First-principles data

compound & space group & system & experimental value & method & result \\
\hline
LiGeBr3 & R-3 & gap: G0W0, wavelength: 589, thickness: 500 & - & G0W0 from r2SCAN & calculated target G0W0 bandgap for the scissors-shifted spectrum 4.60 eV \\
antifluorite K2O & - & gap: G0W0, wavelength: 589, thickness: 500 & - & G0W0 from r2SCAN & calculated target G0W0 bandgap for the scissors-shifted spectrum 3.69 eV \\
ordered Cs0.5Li0.5BeCl3 & P1 & gap: G0W0, wavelength: 157, thickness: 500 & - & G0W0 from r2SCAN & calculated target G0W0 bandgap for the scissors-shifted spectrum 9.42 eV \\
Ba3LuSb2O9 & Immm & gap: G0W0, wavelength: 297, thickness: 500 & - & G0W0 from r2SCAN & calculated target G0W0 bandgap for the scissors-shifted spectrum 3.36 eV \\
MgTeCl6 & R3 & gap: G0W0, wavelength: 226, thickness: 500 & - & G0W0 from r2SCAN & calculated target G0W0 bandgap for the scissors-shifted spectrum 4.96 eV \\
Ra2TiSnO6 & P63mc & - & - & G0W0 from r2SCAN & calculated target G0W0 bandgap for the scissors-shifted spectrum 4.92 eV; calculated G0W0 band gap 4.92 eV \\
SnWO4 & P21/c & gap: G0W0, wavelength: 589, thickness: 500 & SnWO4 (β, P213): optical gap 2.91 eV (powder, microcubes) & G0W0 from r2SCAN & calculated target G0W0 bandgap for the scissors-shifted spectrum 3.69 eV \\
ordered HfGeTe2.5Se0.5 & Cm & gap: G0W0, wavelength: 1064, thickness: 500 & - & G0W0 from r2SCAN & calculated target G0W0 bandgap for the scissors-shifted spectrum 0.67 eV \\